DFT results

We ran r2SCAN meta-GGA on NdNiSb₂(102) surface [P4/nmm, no. 129] (without spin polarization) and found that its vacuum work function is 4.31 eV.
We ran r2SCAN+rVV10 on (SF3)(BF4) [I23] and found that its shear modulus μ is 2 GPa and its E is 5 GPa.